1. RbKCdO₂ [I4mm]: r2SCAN energy of formation -1.2 eV/atom
2. BaLaAuO₄ [I4mm]: HSE12s (remark: doubtful) computed band gap 0.5 eV
3. InAlB2N4 [Pmm2]: GW (G0W0@r2SCAN) computed band gap 3.6 eV
4. Mg₂PdNi [P4/mmm]: HSE06 density of states within about 0.2 eV of the Fermi level 0.250 states/eV per atom
5. SrAg₅ [F4̄3m]: PBEsol lowest optical phonon at the zone centre (negative if imaginary) 52.22 cm⁻¹
6. Ba₂HgO₂Br₂ [C2/m], uniaxial strain ε = +2.4% along [001]: r2SCAN lattice constant a 12.15 Å, lattice constant b 4.270 Å, lattice constant c 8.592 Å, density 5.878 g/cm³, mean distance to the nearest neighbour 2.586 Å, shortest distance from Ba to its first shell of neighbours 2.586 Å
7. LaMo₂B₂N [I4/mmm]: PBEsol (remark: without LO-TO splitting) top optical phonon 1272 cm-1
8. K2TeCl4 [I4/mmm]: BEEF-vdW computed band gap 2.0 eV